Crystal  Symmetry  System  Method  Mobility of electrons at 600 K by AMSET along the second-best axis [cm²/(V s)]  Share of polar phonons in the pure crystal's scattering of electrons at 600 K [%]  Rate at which polar phonons scatter electrons in the pure crystal at 600 K [per ps]  Mobility with 10¹⁹ electrons per cm³ at 600 K by AMSET [cm²/(V s)]  Conductivity with 10¹⁹ electrons per cm³ at 600 K by AMSET [S/cm]  Peak power factor with electrons at 600 K by AMSET along the best axis [μW/(cm K²)]
aluminium monoselenide (AlSe)  P6_3/mmc  temperature: 600, carriers: electrons, doping: 19  r2SCAN  41  86  78.3  29  46  23.1